DFT results

| Crystal | Space group | Method | Remark | E_form [eV/atom] |
|---|---|---|---|---|
| NaO3 (sodium ozonide) | Imm2, No. 44 | vdW-DF | doubtful: it includes the strain energy of another functional's geometry | -0.70 |